Computed values

* ordered Zr₂In₀.₅Al₀.₅N (#187), neutral antisite aluminum on the indium sublattice, biaxially strained by -2% in the (0001) plane, cell of 32 atoms: GGA-PBEsol mean outward relaxation of the nearest neighbours around the defect -0.013 Å, maximum host-atom displacement Δr_max 0.027 Å
* InGa3N4 (Pm), neutral Ga vacancy (site 3 of 3), 32-atom cell: GGA-PBE mean outward relaxation of the nearest neighbours around the defect 0.262 Å, maximum host-atom displacement Δr_max 0.305 Å
* HfSnSSe₃ (#156), neutral vacant hafnium site, 24-atom supercell: r2SCAN+D3(BJ) mean outward relaxation of the nearest neighbours around the defect -0.032 Å, maximum host-atom displacement Δr_max 0.080 Å
* hafnium tin oxide (HfSnO₄) (#65), neutral vacant tin site, +3% biaxial strain in the (001) plane ({001} in the parent tetragonal cell), 24-atom supercell: GGA-PBEsol mean outward relaxation of the nearest neighbours around the defect 0.222 Å, maximum host-atom displacement Δr_max 0.525 Å
* Ge3Si3N8 (P-6), neutral Ge vacancy, 28-atom cell: GGA-PBEsol mean outward relaxation of the nearest neighbours around the defect 0.025 Å, maximum host-atom displacement Δr_max 0.188 Å
* ordered Zr₀.₅Ti₀.₅N (#123), neutral vacant nitrogen site (next to 4 Ti and 2 Zr), 32-atom supercell: GGA-PBE mean outward relaxation of the nearest neighbours around the defect 0.120 Å, maximum host-atom displacement Δr_max 0.156 Å
* Pt-Au compound Pt₅Au₃ (#139), neutral vacant gold site (next to 4 Au and 8 Pt), 32-atom supercell: GGA-PBE mean outward relaxation of the nearest neighbours around the defect -0.063 Å, maximum host-atom displacement Δr_max 0.113 Å
* 4H-SiC, neutral antisite carbon on the silicon sublattice (site 2 of 2), 32-atom supercell: GGA-PBE mean outward relaxation of the nearest neighbours around the defect -0.184 Å, maximum host-atom displacement Δr_max 0.214 Å
* MnTiO₃-I, neutral antisite manganese on the titanium sublattice, 40-atom supercell: GGA-PBE mean outward relaxation of the nearest neighbours around the defect -0.036 Å, maximum host-atom displacement Δr_max 0.053 Å
* ordered NaMgSb₀.₇₅P₀.₂₅ (#8), neutral vacant sodium site (site 4 of 4), 48-atom supercell: r2SCAN meta-GGA mean outward relaxation of the nearest neighbours around the defect -0.058 Å, maximum host-atom displacement Δr_max 0.287 Å
* TiSiN₂O (#9), neutral vacant nitrogen site (next to 2 Si and 1 Ti), 30-atom supercell: GGA-PBE mean outward relaxation of the nearest neighbours around the defect -0.111 Å, maximum host-atom displacement Δr_max 0.182 Å
* zirconium tantalum carbide (ZrTa₅C₆) (#164), neutral vacant tantalum site (site 1 of 3), 48-atom supercell: r2SCAN meta-GGA mean outward relaxation of the nearest neighbours around the defect 0.069 Å, maximum host-atom displacement Δr_max 0.094 Å